Ni2AlGe [P4/mmm] / DFT (r2SCAN) (remark: doubtful: the cell and its end members may not have kept one structure) / energy of mixing from NiAl and NiGe in the Pm-3m structure: -24.89 meV/atom